Calculated properties

Q: What does PET-OMat-S (machine-learned potential) give for rock-salt BaTe (space group Fm-3m) (-1.5% biaxial strain in the (110) plane)?
A: The strain energy per atom is 3.494 meV/atom and the half-trace of the in-plane stress tensor (compression negative) is -0.850 GPa.

Task: estimate the PET-OMat-S (machine-learned potential) result for ordered In0.25Al0.75Sb (space group P3m1) (ε_biax = +3% in the (11-20) plane, all other strains zero).
Answer: strain energy per atom 18.19 meV/atom and half-trace of the in-plane stress tensor (compression negative) 2.864 GPa

Q: What does BEEF-vdW give for AgCu8 (space group I4/mmm) (+2.4% biaxial strain in the (001) plane, other dimensions held)?
A: The strain energy per atom is 9.809 meV/atom and the half-trace of the in-plane stress tensor (compression negative) is 5.002 GPa.

Q: What does r2SCAN+D3(BJ)-ATM give for AgClSSr (space group P4/nmm) (-1.2% [001] uniaxial strain)?
A: The strain energy per atom is 0.414 meV/atom and the uniaxial stress σ (positive in tension) is -0.484 GPa.

Q: What does r2SCAN+rVV10 give for InLiTe2 (space group P-3m1) (+1.5% [11-20] uniaxial strain)?
A: The strain energy per atom is 1.002 meV/atom and the uniaxial stress σ (positive in tension) is 0.777 GPa.

Task: estimate the PET-OMat-S (machine-learned potential) result for K2BeGeTe4 (space group I-4) (+2% biaxial strain in the (001) plane).
Answer: strain energy per atom 3.270 meV/atom and half-trace of the in-plane stress tensor (compression negative) 0.733 GPa

Task: estimate the PET-OMAD-S (machine-learned potential) result for beta-N4Si3 (+1.12% [0001]/[11-20] shear strain).
Answer: strain energy per atom 0.341 meV/atom and stress in shear 0.943 GPa

Q: What does r2SCAN give for LaLuNb2O8 (space group Cm) (under biaxial strain of +2% in the (001) plane)?
A: The strain energy per atom is 7.956 meV/atom and the half-trace of the in-plane stress tensor (compression negative) is 4.705 GPa.

Task: estimate the r2SCAN+rVV10 result for BrF2K3 (space group Immm) (uniaxial strain ∥ [100]: +4.5%, transverse dimensions constant).
Answer: strain energy per atom 4.691 meV/atom and uniaxial stress σ (positive in tension) 1.297 GPa

Task: estimate the PBEsol result for ordered Mg0.25Zn0.75O (space group I-42m) (uniaxial strain ∥ [100]: +1%, transverse dimensions constant).
Answer: strain energy per atom 0.219 meV/atom and uniaxial stress σ (positive in tension) 1.635 GPa

Q: What does PBEsol give for Al2NP (space group Cm) (-3% [100] uniaxial strain)?
A: The strain energy per atom is 8.643 meV/atom and the uniaxial stress σ (positive in tension) is -6.225 GPa.

Q: What does r2SCAN give for Ga2SbS4 (space group I4/m) (+0.8% biaxial strain in the (001) plane)?
A: The strain energy per atom is 0.496 meV/atom and the half-trace of the in-plane stress tensor (compression negative) is 0.325 GPa.

Task: estimate the LDA result for C2CuN3 (space group Cmcm) (under biaxial strain of +1% in the (010) plane) (remark: doubtful: it relaxed to a cell whose proportions differ from the given one's by over 8%).
Answer: strain energy per atom 0.395 meV/atom and half-trace of the in-plane stress tensor (compression negative) 0.587 GPa

Task: estimate the rVV10 result for ClFILa (space group R3m) (under biaxial strain of +1.5% in the (0001) plane).
Answer: strain energy per atom 4.526 meV/atom and half-trace of the in-plane stress tensor (compression negative) 1.702 GPa

Task: estimate the PBEsol result for L12-ordered Au3Cu (under biaxial strain of +2% in the (110) plane).
Answer: strain energy per atom 6.784 meV/atom and half-trace of the in-plane stress tensor (compression negative) 3.984 GPa

Task: estimate the MACE-MPA-0 (machine-learned potential) result for trigonal BaSi2 (space group P-3m1) (-1.6% [11-20] uniaxial strain).
Answer: strain energy per atom 1.093 meV/atom and uniaxial stress σ (positive in tension) -0.878 GPa